First-principles data

crystal; symmetry; system; theory; remark; ¹⁴N quadrupole coupling constant e²qQ/h [MHz]; integrated spin magnetization in the atom's Voronoi volume [electrons]
β-Si₃N₄; -; germanium at the silicon position, charge -1, spin 1/2, about Cs symmetry, nucleus: N with 2 Si at 1.70 Å and 1 Ge at 1.88 Å, 1.88 Å from the atom with the most spin; r²SCAN on HSE06 geometries; this charge is never the stable one; -2.47; 0.035
wurtzite GaN; P63mc; Si on Ga's site next to a vacancy of Ga, charge +1, spin 3/2, about C1 symmetry, nucleus: N with 3 Ga at 1.92 to 1.94 Å, 3.6 Å from the atom with the most spin, mean of 2 alike; r²SCAN on HSE06 geometries; "a state with opposed spins is lower; the ground state is unsure"; 3.93; 0.823